At the optB88-vdW//rev-vdW-DF2 level, PtI adsorbed on Si-terminated PtSi(011) (axes b < a < c) (remark: the same calculation in rev-vdW-DF2 missed its lab check) shows a formation energy w.r.t. Pt(s) + HI(g) + H2(g) of -1.30 eV. According to rev-vdW-DF2, Ti(OiPr)4 adsorbed on TiN(111), with a full layer of O in the places of the next N (molecularly adsorbed at 0.68 per nm²) (remark: not checked against measurements; an idealized termination; a bond of the surface opens) has an energy of adsorption, negative when adsorption is favorable of -1.82 eV. According to r2SCAN, Os at a substitutional site in diamond cubic silicon (energetically preferred configuration in each charge state) has a relaxation volume of the defect with charge 0 of -1.8 Å3, a slope of the defect formation energy versus biaxial strain in the (001) plane (tensile positive) for charge state 0 of 13 meV/% and a strain derivative of the defect formation energy under uniaxial tension along [110], charge state 0 of 6 meV/%. According to LDA, a bilayer of α-In2Se3-type In2S3 (fourfold side down) on α-In2Se3-type In2S3 (fourfold side up) in AcBbA AbBcA stacking (stacking sequence read from the bottom up, capital letters denote anions) (remark: not checked against measurements; a layer's own planes slip at some shifts, so it may keep its form only by symmetry) has a ΔE relative to AcBbA BcCaB stacking of 77.41 meV per unit cell and a van der Waals gap (distance between facing atomic planes) of 3.681 Å. At the HSE06 level, interstitial Be in cubic indium oxide (ground-state configuration along the migration path) (remark: a rival form or path lies close; not checked against measurements) shows a minimum principal component of the elastic dipole tensor, charge state +2, Fermi level at the valence band maximum (positive for expansion) of 10.7 eV, a median eigenvalue of Pij for q = +2 and EF = Ev (positive = lattice expansion) of 11.0 eV and a P1 in the +2 charge state for EF = Ev (elastic dipole principal values ordered P1 ≥ P2 ≥ P3, positive for dilatation of the crystal) of 14.9 eV. At the HSE06 (partly with r2SCAN force constants) + T-matrix and Boltzmann transport level, O on C's site in C (space group Fd-3m) (charge +1, 1 unpaired electron, no free-carrier scattering, 1e20 defects/cm³) (remark: the same calculation in r2SCAN missed its lab check on dopants that give free carriers; leaves out scattering by the defect's spin or reorientation; from a small supercell, whose images affect the defect strongly) shows a 300 K lattice thermal conductivity with phonon MFPs boundary-limited to 20 nm of 65.8 W/(m·K), a 300 K lattice thermal conductivity with phonon MFPs boundary-limited to 100 nm of 187 W/(m·K) and a 300 K lattice thermal conductivity with phonon MFPs boundary-limited to 1000 nm of 443 W/(m·K). According to r2SCAN-D4//PBE0-D3(BJ), the gas-phase reaction ZrCl2(NMe2)2 → ZrCl(NMe2)2 + Cl (remark: not checked against measurements) has a bond strength as the dissociation enthalpy at T = 298 K of 505.3 kJ/mol. At the RPBE ΔSCF on r2SCAN+rVV10 geometries level, an N atom (bonded to 3 C, and to Ti of the surface) of intact adsorbed NMe3 on bare C54-TiSi2(001) (coverage 0.64 per nm²) (remark: not checked against measurements; the thin slab distorts; the surface is metastable, as it has a lower form) shows a core-level N 1s binding-energy shift (relative to N bonded to 3 C in gaseous NMe3, after adding the adsorbate-free surface's work function) of -0.34 eV. According to ωB97M-V//ωB97X-D3(BJ), the gas-phase dissociative ionization e⁻ + Co(allyl)(CO)2 → Co(allyl)(CO) + CO⁺ + 2 e⁻ (remark: not checked against measurements; the double hybrid and the other functionals disagree) has a thermodynamic threshold energy at 0 K of 15.54 eV. At the ωB97M-V//r2SCAN+rVV10 level, the etch step (*O)2Si(OH)2 + HF(g) + NH3(g) → (*O)SiF(OH)2 + *OH + NH3(g) (HF breaking the Si-O back bond, with NH3 as the proton's relay) on α-quartz SiO2(0001) with 9.7 geminal OH groups per nm² (surface area of 1.44 nm² per cell) (remark: r2SCAN+rVV10 missed its lab check on barriers; a lower path may exist) shows an Ea from the adsorbed state of 1.32 eV, an apparent activation barrier relative to the separated reactants of 0.27 eV and an Ea,rev (from an intermediate) of 0.70 eV. At the PBEsol on rescaled r2SCAN geometries level, a free-standing (110) slab, 2.32 nm thick, of iridium (space group Fm-3m) (17 ML thick) (remark: not checked against measurements) shows a per-atom excess energy E_exc vs. bulk (0 K) of 0.255 eV per atom and a (E − E_bulk)/A at 0 K (A the nominal surface area) of 3.35 J/m². According to RPBE//rev-vdW-DF2, SiH2CH3 adsorbed on Si-terminated ZrSi2(021) (axes c < a < b) (remark: the same calculation in rev-vdW-DF2 missed its lab check) has an E_form (ref. CH4(g), SiH4(g), H2(g)) of -0.32 eV. According to rev-vdW-DF2//r2SCAN+rVV10, BuNH2 adsorbed on β-Si3N4(0001) with 6.0 F and 6.0 NH per nm² (molecularly adsorbed at 0.67 per nm²) (remark: not checked against measurements) has an energy of adsorption, negative when adsorption is favorable of -0.55 eV. According to r2SCAN+rVV10, a shorted capacitor of polar (Pca21) HfO2 (111) between Al(111) electrodes (6 cation planes thick, fcc Al strained to fit the film, abrupt single-domain model, polarization counted from cubic fluorite, planes counted from the interface that the polarization points away from) (remark: not checked against measurements) has a cation–anion polar displacement along the film normal in cation plane 1 of 0.16 Å, a cation–anion polar displacement along the film normal in cation plane 2 of 0.17 Å, a cation–anion polar displacement along the film normal in cation plane 3 of 0.17 Å, a cation–anion polar displacement along the film normal in cation plane 4 of 0.18 Å, a cation–anion polar displacement along the film normal in cation plane 5 of 0.17 Å and a cation–anion polar displacement along the film normal in cation plane 6 of 0.20 Å. At the r2SCAN ΔSCF on r2SCAN+rVV10 geometries level, a C atom (in C5H5; bonded to H and 2 C, and to Si of the surface) of reacted MgCp2 (split into C5H5Mg (on Ni) and C5H5 (on Ni and Si)) on bare Pnma-NiSi(010) (shortest cell edge along b) (adsorbed at a surface density of 0.89 × 10¹⁴ per cm²) (remark: not checked against measurements; the thin slab distorts; the surface is metastable, as it has a lower form; other products may be lower) shows a core-level C 1s binding-energy shift (relative to C bonded to H, 2 C and Mg in gaseous MgCp2, after adding the adsorbate-free surface's work function) of -0.92 eV, an initial-state part of the C 1s shift (relative to C bonded to H, 2 C and Mg in gaseous MgCp2, after adding the adsorbate-free surface's work function) of 1.43 eV and a final-state (screening) part of the C 1s shift (relative to C bonded to H, 2 C and Mg in gaseous MgCp2, after adding the adsorbate-free surface's work function) of -2.35 eV. At the r2SCAN level, a Zn atom (bonded to 4 O; 3.24 Å from the defect) at an O vacancy holding one H (charge +1; as H on metal; the missing O was bonded to 1 In, 1 Ga and 1 Zn; nearest metals Ga at 1.5 Å, Zn at 2.4 Å, In at 3.3 Å, Zn at 3.4 Å and Zn at 3.4 Å) in amorphous InGaZnO4 with a low mass density of 5.24 g cm⁻³ (remark: such values missed their lab check; a learned potential made the glass) shows a QCC C_Q for Zn-67 of 28.1 MHz and a quadrupolar asymmetry parameter ηQ of 0.40.